Calculations on an In atom (bonded to 6 O; 3.66 Å from the defect) at interstitial H (charge +1; as a hydroxyl; nearest metals Zn at 2.4 Å, Ga at 2.5 Å, In at 2.7 Å, Zn at 2.8 Å and Ga at 3.1 Å) in amorphous In-Ga-Zn oxide (In:Ga:Zn = 2:1:1) with r²SCAN (remark: not checked against measurements; a learned potential made the glass; without the cell's charged background, about 0.2 eV higher per unit of positive charge; with the core hole its sign may differ) yield a ΔEB(In 1s, initial state) with respect to the pristine-film In average of 0.10 eV and an initial-state In 1s core-level binding energy shift relative to the same atom in the defect-free structure of -0.01 eV.
With LAK on r2SCAN geometries, we obtain for an In atom (neighbours O at 2.12, 2.16, 2.17, 2.21, 2.24 and 2.26 Å; nearest metal Zn at 2.94 Å; 4.4 Å from the defect) at an O vacancy (charge +1; the missing O was bonded to 2 In, 1 Ga and 1 Zn; nearest metals Ga at 1.9 Å, In at 2.1 Å, Zn at 2.5 Å, In at 2.7 Å and Ga at 3.0 Å) in amorphous mixed oxide of indium, gallium and zinc in the atomic proportions 1:1:2 (remark: a learned potential made the glass; this form is never the stable one in HSE06) a spin-up minus spin-down s-electron count in the atomic PAW sphere of 0.002 electrons, a np↑ − np↓ within the atomic PAW sphere of 0.000 electrons and an atomic d spin population ρd within the PAW radius of 0.000 electrons.